| formula | case | theory | remark | result |
|---|---|---|---|---|
| SrSnO3 with the perovskite structure | film orientation: (001), biaxial strain: -1%, space group: P21/m, axes: pseudocubic with a ≤ b, single domain, fixed strain, 0 K | r2SCAN+rVV10 with PBEsol's Born charges and ε∞ | not checked against measurements | cross-plane relative permittivity εr from the D–E chord between ±1 MV/cm 16.4; out-of-plane ΔP at 1 MV/cm 1.36 μC/cm²; stored energy density U (E = 1 MV/cm, out of plane) 0.68 J/cm³ |
| rutile cell of 16 TiO2 formula units in which 1 Ga and 1 Ta occupy Ti sites | lowest arrangement found, stress-free, space group Fmmm, the ideal rutile cell's axes a ≤ b, single domain at 0 K and fixed strain | r2SCAN+rVV10 with PBEsol's Born charges and ε∞ | this method missed its lab check; undoped rutile TiO2 comes out much too soft | dielectric constant along b between fields of ±1 MV/cm 188; induced polarization ΔP along b at E = 1 MV/cm 16.53 μC/cm²; ESD at 1 MV/cm along b 6.94 J/cm³ |
| bismuth-doped TiO2 anatase (2 Bi in place of titanium and 1 vacant oxygen site in 8 formula units) | energetically most favorable arrangement found, stress-free cell (P-1), referred to ideal anatase axes with a ≤ b, mechanically clamped single-domain response at 0 K | r2SCAN+rVV10 with PBEsol's Born charges and ε∞ | this method missed its lab check; the anatase cell is probably only metastable | dielectric constant along b between fields of ±1 MV/cm 34.5; induced polarization ΔP along b at E = 1 MV/cm 2.97 μC/cm²; ESD at 1 MV/cm along b 1.49 J/cm³ |
| LaAlO3 with the perovskite structure | film orientation: (110), biaxial strain: 0%, space group: R-3c, axes: pseudocubic with a ≤ b, single domain, fixed strain, 0 K | r2SCAN+rVV10 with PBEsol's Born charges and ε∞ | not checked against measurements; its symmetry isn't settled | cross-plane relative permittivity εr from the D–E chord between ±1 MV/cm 27.0; out-of-plane ΔP at 1 MV/cm 2.30 μC/cm²; stored energy density U (E = 1 MV/cm, out of plane) 1.15 J/cm³ |
| rutile TiO2 with 7 Ge for Ti in 8 formula units | one quasi-random cell, stress-free, space group Immm, the ideal rutile cell's axes a ≤ b, single domain at 0 K and fixed strain | PBEsol | the same calculation in r2SCAN+rVV10 missed its lab check; undoped rutile TiO2 comes out much too soft | dielectric constant along b between fields of ±1 MV/cm 22.3; induced polarization ΔP along b at E = 1 MV/cm 1.88 μC/cm²; ESD at 1 MV/cm along b 0.94 J/cm³ |
| perovskite BiAlO3 | stress-free, space group R3c, pseudocubic axes a ≤ b ≤ c, single domain at 0 K and fixed strain | PBEsol | not checked against measurements; the cell is polar, so this may be a frozen ferroelectric's response | c-axis relative permittivity between −1 and +1 MV/cm 54.5; induced polarization at 1 MV/cm in the stiffer direction along the c axis 4.36 μC/cm²; stored energy density at 1 MV/cm along c (stiffer field polarity) 2.12 J/cm³; P(1 MV/cm) − P(0) along c in the softer sense 5.11 μC/cm²; c-axis energy storage density (ESD) at 1 MV/cm for the softer polarity 2.65 J/cm³ |
| perovskite SrTiO3 with 1 Ba for Sr in 8 formula units | stress-free, space group P1, pseudocubic axes a ≤ b ≤ c, single domain at 0 K and fixed strain | LDA | the same calculation in r2SCAN+rVV10 missed its lab check; functionals disagree on how polar it is; seems to include a switch that may be irreversible; the cell is polar, so this may be a frozen ferroelectric's response; omits the quantum motion that keeps real SrTiO3 non-polar | dielectric constant along b between fields of ±1 MV/cm 226; P_ind along b (E = 1 MV/cm, stiffer sense) 15.10 μC/cm²; dielectric energy density at 1 MV/cm applied in the less easily polarised sense of the b axis 5.04 J/cm³; induced polarisation along the b axis at 1 MV/cm (softer polarity) 24.74 μC/cm²; energy stored per unit volume in a 1 MV/cm field along the softer of the ±b directions 5.21 J/cm³ |
| anatase TiO2 with 1 Y for Ti and 1 Cl for O in 16 formula units | lowest arrangement found, stress-free, space group Pm, the ideal anatase cell's axes a ≤ b, single domain at 0 K and fixed strain | PBEsol | the same calculation in r2SCAN+rVV10 missed its lab check; the cell is polar, so this may be a frozen ferroelectric's response | dielectric constant along b between fields of ±1 MV/cm 79.1; induced polarization ΔP along b at E = 1 MV/cm 6.91 μC/cm²; ESD at 1 MV/cm along b 3.21 J/cm³ |